formula	symmetry	case	theory	remark	result	expt.
Li2Ba3V4O13	I4/mmm	-	PBE+U	-	lattice constant a 3.924 Å; lattice constant c 33.49 Å	-
germanium(II) selenide (GeSe)	-	sheet	HSE06@PBE	-	theoretical smallest direct gap 1.552 eV	-
CaMgAsI	Pmm2	-	PBEsol	-	lowest optical phonon at the zone centre (negative if imaginary) 32.54 cm⁻¹; mean electronic relative permittivity 5.504; long-wavelength refractive index (mean over directions) 2.346	-
Li₂PbSnTe₄	I4̄, tetragonal	-	PBEsol	-	lowest optical phonon at the zone centre (negative if imaginary) 17.23 cm⁻¹	-
Y₃In₄N₇	C2/m, monoclinic	-	PW91	-	mean electron effective mass 0.16 m_e	-
WCrP₂Br₂	P6̄m2, hexagonal	at the lattice parameters of WMoP₂Br₂	rev-vdW-DF2	-	mean distance to the nearest neighbour 2.488 Å; mean distance from the Cr site to its 6 nearest neighbours 2.505 Å	-
FeNiSn2	P6/mmm	-	PET-OMat-S (machine-learned potential)	-	formation energy -0.1 eV/atom	-
Al₇P₃Sb₄	R3m, rhombohedral	-	PW91	-	volume 26 Å³/atom	-
SrSc₂TiO₆	R32, rhombohedral	-	revPBE	doubtful	hole mass (harmonic mean over directions) 1.679 m_e	-
Ba2MnTcO6	I4/mmm	-	PBE+U	-	volume 14 Å³/atom	-
HAlO₂	Pmmn, orthorhombic	-	MACE-MPA-0+D3(BJ) (machine-learned potential)	-	formation energy -2.5 eV/atom	HAlO2 (boehmite, Cmcm): formation enthalpy = -1000 kJ/mol (298 K)
ordered InAs₀.₂₅Sb₀.₇₅	P4̄3m, cubic	at the lattice parameters of Ga₄AsSb₃	PET-OMat-S (machine-learned potential)	without LO-TO splitting	highest zone-center phonon frequency 249 cm-1	-
SrPb3	Pm-3m	+3% biaxial strain in the (111) plane, other dimensions held	r2SCAN	-	density of states within about 0.2 eV of the Fermi level 0.370 states/eV per atom; energy relative to the unstrained cell 14.69 meV/atom; mean in-plane stress, positive in tension 2.358 GPa	-
Ni4PdCuSn2	R-3m	-	PBEsol	-	formation energy -0.2 eV/atom	-
ordered Ta₀.₅Nb₀.₅P₂	Cm, monoclinic	+3.6% axial strain in the [100] direction	PET-MAD-S 1.6 (machine-learned potential)	-	energy relative to the unstrained cell 15.48 meV/atom; uniaxial stress, positive in tension 8.409 GPa	-
alpha-NaS	P-62m	+0.8% biaxial strain in the (0001) plane	PBE+D3(BJ)	-	mean electron effective mass 0.38 m_e	-